r²SCAN gives intermetallic Mo$_4$Rh$_3$Pt$_2$ (C2/m) a total DOS at the Fermi energy calculated with SOC of 0.71 per eV per atom.

r²SCAN gives intermetallic Ba$_2$PtAu$_3$ (Pmm2) a total DOS at the Fermi energy calculated with SOC of 0.34 per eV per atom.